DFT results

As hopping along Si⁰-Si³⁺-CH2(for O) at a Si(110)/SiO2 interface, model A (entry 19: Si-Si 2.37 Å, Si-O-Si 139°) at +4.4% strain
functional: PET-MAD (a learned potential)
energy difference for the hop (final minus initial): 1.88 eV
activation barrier Ea for the diffusion jump: 2.05 eV

Si hopping along O-Si⁴⁺-O at a Si(110)/SiO2 interface, model D (around 7: Si-O-Si 127° and 159°) at -3.0% strain
functional: PET-MAD (a learned potential)
energy difference for the hop (final minus initial): 1.24 eV
activation barrier Ea for the diffusion jump: 1.24 eV